Calculated properties

r2SCAN+rVV10 run on AlSi8As [R3m], temperature: 300, grain: 20 finished: lattice thermal conductivity along the most conductive direction at 300 K (BTE, r2SCAN) = 79.37 W/(m K), lattice contribution to the thermal conductivity at 300 K (directional average, single isotope per element, r2SCAN + BTE) = 66.30 W/(m K), 4ph scattering rate Γ_4ph normalised by the total rate for heat-carrying modes at 300 K (BTE with r2SCAN force constants) = 7.1 %, κ-weighted median phonon MFP (r2SCAN, BTE, 300 K) = 200.3 nm, lattice contribution to the thermal conductivity along a at 300 K (Boltzmann transport, r2SCAN functional) = 79.37 W/(m K), BTE-calculated b-direction phonon thermal conductivity κ_ph at 300 K in r2SCAN = 79.37 W/(m K)
r²SCAN run on tetragonal Ge2SiO6 [P42/mnm, tetragonal], temperature: 300, grain: 20 finished: lattice thermal conductivity along the most conductive direction at 300 K (BTE, r2SCAN) = 42.39 W/(m K), lattice contribution to the thermal conductivity at 300 K (directional average, single isotope per element, r2SCAN + BTE) = 38.16 W/(m K), 4ph scattering rate Γ_4ph normalised by the total rate for heat-carrying modes at 300 K (BTE with r2SCAN force constants) = 1.8 %, κ-weighted median phonon MFP (r2SCAN, BTE, 300 K) = 89.8 nm, lattice contribution to the thermal conductivity along a at 300 K (Boltzmann transport, r2SCAN functional) = 33.47 W/(m K), BTE-calculated b-direction phonon thermal conductivity κ_ph at 300 K in r2SCAN = 33.47 W/(m K)
r²SCAN run on Cs3K3Pd2PtC6 [C2], temperature: 300 finished: lattice thermal conductivity along the most conductive direction at 300 K (BTE, r2SCAN) = 2.50 W/(m K), lattice contribution to the thermal conductivity at 300 K (directional average, single isotope per element, r2SCAN + BTE) = 1.77 W/(m K), 4ph scattering rate Γ_4ph normalised by the total rate for heat-carrying modes at 300 K (BTE with r2SCAN force constants) = 19.7 %, κ-weighted median phonon MFP (r2SCAN, BTE, 300 K) = 7.1 nm, lattice contribution to the thermal conductivity along a at 300 K (Boltzmann transport, r2SCAN functional) = 2.31 W/(m K), BTE-calculated b-direction phonon thermal conductivity κ_ph at 300 K in r2SCAN = 2.50 W/(m K)
r2SCAN+rVV10 run on BiRhSe [P213], temperature: 300 finished: lattice thermal conductivity along the most conductive direction at 300 K (BTE, r2SCAN) = 12.07 W/(m K), lattice contribution to the thermal conductivity at 300 K (directional average, single isotope per element, r2SCAN + BTE) = 12.27 W/(m K), 4ph scattering rate Γ_4ph normalised by the total rate for heat-carrying modes at 300 K (BTE with r2SCAN force constants) = 3.2 %, κ-weighted median phonon MFP (r2SCAN, BTE, 300 K) = 123.6 nm, lattice contribution to the thermal conductivity along a at 300 K (Boltzmann transport, r2SCAN functional) = 12.07 W/(m K), BTE-calculated b-direction phonon thermal conductivity κ_ph at 300 K in r2SCAN = 12.07 W/(m K)